Computed values

When W<sub>2</sub>MoN<sub>5</sub> (space group No. 8) is calculated with r2SCAN meta-GGA, the formation enthalpy is -0.32 eV atom⁻¹.

We ran r2SCAN meta-GGA on Fe<sub>6</sub>TeO<sub>12</sub> (space group No. 148) and found that its atomic volume is 11.7 Å3/atom.